Calculated properties

Within r²SCAN, hexagonal In6Cd3Ir2K in #191 is found to have a density of 8.28 g/cm^3, an atomisation energy per atom of 2.94 eV atom⁻¹ and a DOS at EF of 0.41 per eV per atom.
hexagonal CrCsF4 in #189 was studied in r2SCAN+rVV10, where its enthalpy of formation equals -3.19 eV atom⁻¹.
orthorhombic lithium osmate in #52 was studied in r²SCAN, where its computed Eg (direct) equals 0.83 eV.
Within r²SCAN, cubic hafnium(IV) nitride in #220 is found to have a bulk modulus of 216 GPa. When it is measured, the bulk modulus is 227 GPa (cubic (c-Hf3N4)).
K3TlO3 in C2/m was studied in PBE, where its computed Eg (direct) equals 1.45 eV.
Within PBE, hexagonal W2NaCN2 in #194 is found to have an enthalpy of formation of -0.32 eV atom⁻¹.
orthorhombic CrMgRb2F6 in #65 was studied in r2SCAN+U, where its highest magnetic moment on any atom equals 3.12 μB, its magnetization equals 0.00 T and its energy gain of the FM state over the most stable alternative spin configuration equals -2 meV per magnetic atom.
trigonal HgSrSbH in #156 was studied in r2SCANh, where its computed Eg (direct) equals 0.94 eV, its density equals 7.15 g/cm^3 and its energy relative to competing phases equals 38 meV atom⁻¹.